Simulation summary

## bare NiSi(010), in the setting Pnma, whose b is the shortest axis versus amorphous SiO2 with 4.1 OH per nm², initial uptake of MoCl5 with no inhibitor, under 10 Pa of precursor
transition-state theory on rev-vdW-DF2//r2SCAN+rVV10 (no better than guessing on published processes) results
remark: this method missed its lab check on sticking probabilities; first steps on ideal surfaces, not a film's selectivity; one patch of a glass that a learned potential made; the slab has a lower form; this approach missed its lab check on selectivity; uptake on NiSi(010) may be too high; uptake on SiO2 may be too low
log₁₀(r(NiSi(010))/r(SiO₂)), T = 250 °C: 2.0
log₁₀(r(NiSi(010))/r(SiO₂)), T = 400 °C: 2.5
log₁₀(r(NiSi(010))/r(SiO₂)), T = 550 °C: 2.8